{"formula": "V2CoRhGe2", "sg": "Pm, monoclinic", "xc": "r²SCAN", "electron effective mass at 23° from [101] [m₀]": 0.49, "electron effective mass perpendicular to that direction [m₀]": 0.48}
{"formula": "SrBiCoRuO6", "sg": "Pc", "xc": "r2SCAN+U", "n(Bi 6s) per atom summed over filled states": 1.8, "band center ε_6s − E_VBM of occupied Bi states [eV]": -8.75, "n(Bi 6p) per atom summed over filled states": 1.3, "band center ε_6p − E_VBM of occupied Bi states [eV]": -4.09, "n(Co 3d) per atom summed over filled states": 7.1, "band center ε_3d − E_VBM of occupied Co states [eV]": -3.04}
{"formula": "MgPd6Au5", "sg": "Cmmm, orthorhombic", "xc": "r²SCAN", "n(Pd 4d) per atom summed over filled states": 9.5, "Pd 4d-band center vs. EF (occupied states) [eV]": -2.13, "n(Au 5d) per atom summed over filled states": 9.7, "Au 5d-band center vs. EF (occupied states) [eV]": -3.81}
{"formula": "Zr3TeBr7", "sg": "P3m1", "xc": "r2SCAN+rVV10", "ΔE_hull [meV/atom]": 3, "energy of cohesion [eV/atom]": 4.31, "mass density [g cm⁻³]": 4.80, "formation enthalpy with spin-orbit coupling [eV/atom]": -1.502}